Computed values

Task: estimate the r²SCAN+rVV10+SOC result for Mo-site Se in free-standing 2H-MoSe2 single layer (remark: such values missed their lab check).
Answer: trap level E_t − E_v (0/+) -0.02 eV, trap depth E_c − E_t (0/+) 1.48 eV, (+1/0) transition level referenced to vacuum -5.50 eV, trap level E_t − E_v (-/0) 1.00 eV, trap depth E_c − E_t (-/0) 0.47 eV and (0/-1) transition level referenced to vacuum -4.48 eV

Q: What does HSE06 give for the vacancy–hydrogen complex (V_B–H_i) in cubic BAs (F-43m) (in its lowest form at each charge) (remark: not checked against measurements)?
A: The trap level E_t − E_v (2-/-) is 1.10 eV, the pressure coefficient of the (-1/-2) charge transition level with respect to the valence band edge is 5 meV/GPa and the d[E_C − ε(-1/-2)]/dP is -12 meV/GPa.

Task: estimate the r²SCAN result for Ga on Si's site next to interstitial C in diamond cubic Si (Fd-3m) (in its lowest form at each charge).
Answer: trap level E_t − E_v (-/0) 0.53 eV, pressure coefficient of the (0/-1) charge transition level with respect to the valence band edge -7 meV/GPa and d[E_C − ε(0/-1)]/dP -11 meV/GPa

Task: estimate the DD-r²SCAN result for a hafnium-site vacancy (V_Hf) in m-HfO2 (net spin 1 μB at charge -1 and 0 μB at charge -2, in a metastable form at charge -1) (remark: one charge is never the lowest (negative U)).
Answer: trap level E_t − E_v (2-/-) 2.45 eV and trap depth E_c − E_t (2-/-) 4.13 eV

Q: What does PBEsol on r²SCAN geometries give for an extra Ga atom in organosilicate glass (SiCOH) with two methyl groups to three Si (mean over cells' lowest sites) (remark: not checked against measurements; the glass is a bond-switching model)?
A: The trap level E_t − E_v (0/+) is 4.22 eV.

Q: What does HISS give for a gallium-on-silicon substitution (Ga_Si) in alpha-quartz SiO2 (P3221) (net spin 2 μB at charge +1 and 1 μB at charge 0, in a metastable form at charge 0) (remark: this method missed its lab check)?
A: The trap level E_t − E_v (0/+) is 0.71 eV and the trap depth E_c − E_t (0/+) is 8.26 eV.

Task: estimate the DD-RSH-CAM + a hydrogenic model with r²SCAN's band mass result for a chlorine-on-nitrogen substitution (Cl_N) in alpha-GaN.
Answer: trap level E_t − E_v (+/2+) 3.52 eV, trap depth E_c − E_t (+/2+) 0.11 eV, trap level E_t − E_v (0/+) 3.61 eV and trap depth E_c − E_t (0/+) 0.03 eV

Q: What does r²SCAN with HSE06 band edges give for the gold interstitial (Au_i) in alpha-Al2O3 (R-3c) (remark: a lower state may be missing; spin-orbit coupling matters here, and is left out; less sure for a partly filled d or f shell; an unsure finite-size correction; the carriers may be the host's own; a charge may not be stable; the host's gap may be too narrow; the guest may have taken a host atom's site)?
A: The trap level E_t − E_v (4+/5+) is 0.63 eV and the trap depth E_c − E_t (4+/5+) is 7.48 eV.